Compound; Symmetry; System; Method; Remark; Result
orthorhombic La(CO3)(OH) (lanthanum hydroxycarbonate); P212121, no. 19; -; r²SCAN; -; "one-dimensional rms displacement of La atoms at 0 K 0.034 angstrom; one-dimensional rms displacement of H atoms at 0 K 0.147 angstrom; one-dimensional rms displacement of C atoms at 0 K 0.052 angstrom; one-dimensional rms displacement of O atoms at 0 K 0.064 angstrom"
monoclinic BaGa2O8Si2; C2/c, no. 15; gallium-site tin, site 8f at 0.08 0.12 0.53; r²SCAN with HSE06 band edges; -; "(+/0) CTL above the VBM 4.20 eV; (+/0) CTL below the CBM 1.80 eV; (0/-) CTL above the VBM 4.21 eV; (0/-) CTL below the CBM 1.79 eV"
trigonal BiNb6S8; P-3, no. 147; -; r²SCAN; -; C14 8.9 GPa
monoclinic CeCu2LaO2Te2; Pm, no. 6; -; r²SCAN; -; formation enthalpy -2.1 eV per atom
monoclinic C15H11N3O3; Cc, no. 9; -; r²SCAN+rVV10; -; ⟨q_Bader⟩(H) 0.16 e
trigonal MoSe2Te6W3; P3m1, no. 156; free carriers (electrons); HSE06 + SOC; -; "peak relaxation-time-normalized power factor at 300 K 3.7 ×10¹⁰ W/(m K² s); peak relaxation-time-normalized power factor at 600 K 7.5 ×10¹⁰ W/(m K² s); peak relaxation-time-normalized power factor at 900 K 10 ×10¹⁰ W/(m K² s)"
orthorhombic In4PbSr3; Cmcm, no. 63; holes; r²SCAN + SOC; The undoped crystal's own electrons and holes change the coefficient by 10 μV/K or more up to 10²⁰ per cm³ at 300 K, up to 10²¹ at 600 K and up to 10²¹ at 900 K, and the second set's often at heavier doping and lower temperature too. Those values hang on the overlap, and on giving electrons and holes the same relaxation time. r2SCAN can close a real gap. HSE06 gives these bands no gap; "thermoelectric power at 900 K and a carrier density of 1e+18 cm⁻³ 3 μV/K; thermoelectric power at 900 K and a carrier density of 1e+19 cm⁻³ 4 μV/K; thermoelectric power at 900 K and a carrier density of 1e+20 cm⁻³ 6 μV/K"
trigonal N3ScY2; P-3m1, no. 164; yttrium monovacancy; r²SCAN with HSE06 band edges; -; "number of unpaired electrons in the +3 charge state 0.00; number of unpaired electrons in the +2 charge state 1; number of unpaired electrons in the -3 charge state 0.00"